Simulation summary

According to DFT-r2SCAN, tetragonal AgPt6Fe (P4/mmm, No. 123) has a resistivity–mean free path product along the worst axis of 9.87 ×10⁻¹⁶ Ω m² and a spin polarization of the current of 23 %. At the DFT-r2SCAN level, tetragonal Rh3Nb2Ta (P4/mmm, No. 123) shows a resistivity–mean free path product along the worst axis of 8.19 ×10⁻¹⁶ Ω m². According to r2SCAN+rVV10, rhombohedral AuBa2At (R-3m, No. 166) has a resistivity–mean free path product along the worst axis of 343 ×10⁻¹⁶ Ω m². According to DFT-r2SCAN, Y2Ni4InSn3 (P-4m2) has a resistivity–mean free path product along the worst axis of 17.2 ×10⁻¹⁶ Ω m². At the DFT-r2SCAN level, orthorhombic GaNi9Ca2 (Cmmm, No. 65) shows a resistivity–mean free path product along the worst axis of 16.0 ×10⁻¹⁶ Ω m² and a spin polarization of the current of 24 %. According to r2SCAN+rVV10, AuSnS2 (R-3m) has a resistivity–mean free path product along the worst axis of 32.6 ×10⁻¹⁶ Ω m². According to DFT-r2SCAN, tetragonal Sn3AlNi4La2 (P-4m2, No. 115) has a resistivity–mean free path product along the worst axis of 27.0 ×10⁻¹⁶ Ω m². According to DFT-r2SCAN, tetragonal AuCuNi2N (P4/mmm, No. 123) has a resistivity–mean free path product along the worst axis of 24.3 ×10⁻¹⁶ Ω m². According to DFT-r2SCAN, tetragonal Sn4Ga4Sr (P42/nmc, No. 137) has a resistivity–mean free path product along the worst axis of 23.8 ×10⁻¹⁶ Ω m². At the DFT-r2SCAN level, rhombohedral Al4Ag3 (R-3m, No. 166) shows a resistivity–mean free path product along the worst axis of 15.0 ×10⁻¹⁶ Ω m². At the DFT-r2SCAN level, rhombohedral InAu4MgSc2 (R-3m, No. 166) shows a resistivity–mean free path product along the worst axis of 15.9 ×10⁻¹⁶ Ω m². At the DFT-r2SCAN level, monoclinic BaRhP2O8 (C2/m, No. 12) shows a resistivity–mean free path product along the worst axis of 391 ×10⁻¹⁶ Ω m² and a spin polarization of the current of -100 %.